Simulation summary

1. tetragonal BaNaH3 (I4/mcm, tetragonal), gap: HSE06, wavelength: 589, thickness: 500: r²SCAN with independent particles and HSE06's gap, at 589 nm refractive index at 589 nm (for photon energies below the direct gap) 2.02, birefringence at 589 nm (if below the direct band gap) 0.047
2. tetragonal Cs2HBr (P4/mmm, tetragonal): r²SCAN+rVV10 D_calc 4.31 g/cm³, ΔE vs. competing phases 28 meV atom⁻¹, atomization energy per atom 2.50 eV atom⁻¹
3. θ-Ga2Cu: DFT-r2SCAN D_calc 7.39 g/cm³, ΔE vs. competing phases 20 meV atom⁻¹, N(EF) 0.24 per eV per atom
4. hexagonal ReMoC (P6_3mc, hexagonal): DFT-r2SCAN total magnetic moment per atom 0.00 μ_B/atom
5. triclinic Fe2B2O5 (P-1, triclinic): a test of r²SCAN+U's magnetic order (no splitting calculated) mean altermagnetic spin-splitting energy calculated with the HSE06 hybrid functional 0.000 eV
6. tetragonal Mn2CaSb2 (I4_1md, tetragonal): DFT-HSE06 total magnetic moment per atom 0.00 μ_B/atom
7. rhombohedral BaTl2Te2 (R-3m, rhombohedral): r²SCAN+rVV10 shear modulus of elasticity 14 GPa, modulus of elasticity 35 GPa
8. zabuyelite (Li2CO3) (C2/c, monoclinic): DFT-r2SCAN r2SCAN electronic dielectric constant 2.29